Computed values

We ran r2SCAN on InSn4Te5 [R-3m] and found that its incompressibility is 43 GPa.

We ran r2SCAN on D019 Ni$_{3}$In and found that its incompressibility is 167 GPa.

We ran r2SCAN on TiSn$_{4}$O$_{10}$ [P-1, No. 2] and found that its incompressibility is 212 GPa.

When MgHgZn$_{2}$Te$_{4}$ [I-42m, No. 121] is calculated with r2SCAN+rVV10, the incompressibility is 46 GPa.

When Zr5Sn4 [P63/mcm] is calculated with r2SCAN, the incompressibility is 110 GPa.

We ran r2SCAN on Ca$_{4}$PtO$_{6}$ [R-3c, No. 167] and found that its incompressibility is 120 GPa.

When Rb$_{2}$K$_{2}$OI$_{2}$ [I4/mmm, No. 139] is calculated with r2SCAN+rVV10, the incompressibility is 17 GPa.

We ran r2SCAN+rVV10 on InAlSb$_{2}$ [I-42d, No. 122] and found that its incompressibility is 52 GPa.

We ran r2SCAN on AgIn3Sb2Te2 [P-4m2] and found that its incompressibility is 42 GPa.

We ran r2SCAN on orthorhombic perovskite HoGaO$_{3}$ and found that its incompressibility is 206 GPa.

When TiNb$_{5}$C$_{4}$ [C2/m, No. 12] is calculated with r2SCAN, the incompressibility is 235 GPa.

We ran r2SCAN on DyThNi4 [F-43m] and found that its incompressibility is 132 GPa.

We ran r2SCAN on VRh$_{8}$ [I4/mmm, No. 139] and found that its incompressibility is 278 GPa.

When lithium chromate (Li$_{2}$CrO$_{4}$) [R-3, No. 148] is calculated with r2SCAN+U, the incompressibility is 50 GPa.

We ran r2SCAN on Tm$_{5}$TaN$_{6}$ [C2/m, No. 12] and found that its incompressibility is 213 GPa.

We ran r2SCAN on Cu6ZnSi [Fm-3m] and found that its incompressibility is 159 GPa.